Calculated properties

According to DFT-r2SCAN, Sc2Sb4O8BrCl [I4/mmm] has a crystal density of 5.663 g cm⁻³, a mean NN distance of 2.297 Å, a unit cell dimension a of 5.217 Å, a c of 17.68 Å and a mean distance between the scandium site and the 8 closest atoms of 2.253 Å. At the DFT-r2SCAN level, W₂CoAl₃ [R-3m, no. 166] shows a crystal density of 10.38 g cm⁻³, a mean NN distance of 2.483 Å, a unit cell dimension a of 4.981 Å, a c of 11.34 Å and a mean distance between the tungsten site and the 16 closest atoms of 2.885 Å.